As1 Pd1 Ru1 (space group F4̄3m, cubic), substitutional germanium impurity at the arsenic site, site fraction 1/16 / r2SCAN+D3(BJ)-ATM / substitution energy 0.12 eV
Cl11 N3 P4 (space group R3, rhombohedral), substitutional silicon impurity at the nitrogen site, site fraction 1/6 / PBEsol / substitution energy 3.00 eV
MgCu2SiS4 (space group Pmn21), W substituting for Cu, 1 in 8 / optB88-vdW (remark: doubtful: it includes the strain energy of another functional's geometry) / substitution energy 4.61 eV
Ge1 Na2 S3 (space group P2₁/c, monoclinic), substitutional tellurium impurity at the sulfur site (5-fold site), site fraction 1/12 / HSE06 / substitution energy 0.80 eV
In1 N6 Sc2 Y3 (space group C2, monoclinic), substitutional calcium impurity at the yttrium site (site 1 of 3), site fraction 1/9 / BEEF-vdW / substitution energy 2.44 eV
Cd1 Se4 Zn3 (space group Cm, monoclinic), substitutional magnesium impurity at the zinc site (site 1 of 3), site fraction 1/12 / LDA (remark: doubtful: it includes the strain energy of another functional's geometry) / substitution energy -1.34 eV
Hf1 S1 Te1 (space group P2₁/m, monoclinic), substitutional nitrogen impurity at the sulfur site, site fraction 1/8 / HSE06+D3(BJ) (remark: doubtful: it includes the strain energy of another functional's geometry) / substitution energy 0.89 eV
Ca2ZnNAs (space group P4/mmm), Sb substituting for As, 1 in 6 / WC (remark: doubtful: it includes the strain energy of another functional's geometry) / substitution energy 0.39 eV
15R-SiC, substitutional rhenium impurity at the silicon site (site 4 of 5), site fraction 1/35 / PBEsol / substitution energy 4.96 eV
Al4 In1 Ir5 (space group P4/mmm, tetragonal), substitutional thallium impurity at the indium site, site fraction 1/4 / TM (remark: doubtful: it includes the strain energy of another functional's geometry) / substitution energy 1.33 eV
MgTi5Ni6 (space group C2/m), Ta substituting for Ti (site 2 of 3), 1 in 10 / rVV10 (remark: doubtful: it includes the strain energy of another functional's geometry) / substitution energy 0.67 eV
Cu2 S2 Si1 Te2 Zn1 (space group Fmm2, orthorhombic), substitutional chlorine impurity at the sulfur site, site fraction 1/8 / r²SCAN / substitution energy 0.71 eV
Hf5 S6 Se2 Te2 (space group Cm, monoclinic), substitutional lutetium impurity at the hafnium site (next to 4 S, 1 Se and 1 Te), site fraction 1/10 / r2SCAN+D3(BJ) (remark: doubtful) / substitution energy -0.54 eV
Ca2 N1 Ni1 Pt1 (space group P4/mmm, tetragonal), substitutional palladium impurity at the platinum site, site fraction 1/6 / SG4 / substitution energy 0.25 eV
IrSnSe4 (space group C2/m), Cl substituting for Se (next to 1 Ir and 2 Sn), 1 in 24 / HSE06+D3(BJ) (remark: doubtful: it includes the strain energy of another functional's geometry) / substitution energy -1.21 eV
ScIn3S6 (space group R3), As substituting for S (site 2 of 2), 1 in 18 / PBEsol (remark: doubtful) / substitution energy 2.33 eV
Sc8GeAs5 (space group I-4), Nb substituting for Sc (site 2 of 2), 1 in 16 / HSE06 / substitution energy 0.99 eV
In1 Li1 O6 Pb2 (space group R3, rhombohedral), substitutional tin impurity at the indium site, site fraction 1/4 / PET-OMat-S (machine-learned potential) / substitution energy -1.03 eV
TiTaPtAl3 (space group Amm2), Au substituting for Pt, 1 in 6 / r²SCAN / substitution energy 1.00 eV
Cu2 Ge1 Te4 Zn1 (space group I4̄2m, tetragonal), substitutional mercury impurity at the copper site, site fraction 1/8 / PBEsol / substitution energy 0.35 eV
Al1 Co2 Si2 (space group P3̄m1, trigonal), substitutional silver impurity at the cobalt site, site fraction 1/12 / LDA (remark: doubtful: it includes the strain energy of another functional's geometry) / substitution energy 2.54 eV
rhombohedral Sb2Te3 (space group R-3m), B substituting for Sb, 1 in 14 / r2SCAN+D3(BJ) / substitution energy 1.85 eV
Y2VPO8 (space group I-4m2), N substituting for O (next to 1 P), 1 in 24 / PBEsol / substitution energy 5.21 eV
double perovskite MgLa₂GeO₆, substitutional hafnium impurity at the lanthanum site, site fraction 1/8 / r2SCAN+D3(BJ)-ATM / substitution energy 4.33 eV